With r2SCAN, we obtain for Bi1 La1 Na2 Se4 in P2/m a V/N of 27.8 Å³/atom.
With r²SCAN+SOC, we obtain for Al1 As1 Ga1 In2 N3 in Pm a ΔE$_f$ of -0.30 eV per atom.